First-principles data

Calculations on hexafluorobutadiene adsorbed on aminated monoclinic HfO2(001), with 3.8 bridging NH2 and 3.8 bridging OH per nm² (coverage 0.95 per nm², intact) with r²SCAN+rVV10 (remark: the surface is metastable, as it has a lower form; at best metastable, as a reacted form is lower in r2SCAN+rVV10) yield a slab deformation energy of 0.02 eV, a ΔE_def of the adsorbate of 0.03 eV, an adsorbate-surface interaction energy relative to the deformed fragments of -0.65 eV and a nonlocal vdW term of the adsorption energy of -0.38 eV.
Calculations on iPrOH adsorbed on GaN(0001), with NH2 on three in four of the top Ga atoms and NH3 on the rest (coverage 0.95 per nm², intact) with r²SCAN+rVV10 (remark: the slab has an unscreened polarization field) yield a slab deformation energy of 0.10 eV, a ΔE_def of the adsorbate of 0.03 eV, an adsorbate-surface interaction energy relative to the deformed fragments of -0.65 eV and a nonlocal vdW term of the adsorption energy of -0.23 eV.